At the r²SCAN level, SrCaMnO4 (I4mm) shows a G-modulus of 89 GPa and a modulus of elasticity of 223 GPa.
At the r²SCAN level, Ca2Nb3O8 (C2/m) shows a G-modulus of 44 GPa and a modulus of elasticity of 120 GPa.
According to r²SCAN, AgMg2GaTe4 (I-42m) has a G-modulus of 15 GPa and a modulus of elasticity of 40 GPa.
At the r²SCAN level, ZrTaB4 (P6/mmm) shows a G-modulus of 230 GPa and a modulus of elasticity of 541 GPa.
According to r2SCAN+rVV10, GdSiI (P-3m1) has a G-modulus of 16 GPa and a modulus of elasticity of 42 GPa.
At the r2SCAN+rVV10 level, NiAl2S4 (P-3m1) shows a G-modulus of 26 GPa and a modulus of elasticity of 65 GPa.
At the r²SCAN level, Nd2AlGe2As4 (C2/m) shows a G-modulus of 23 GPa and a modulus of elasticity of 57 GPa.
At the r2SCAN+U+rVV10 level, Ba2MnI6 (P21/c) shows a G-modulus of 9 GPa and a modulus of elasticity of 24 GPa.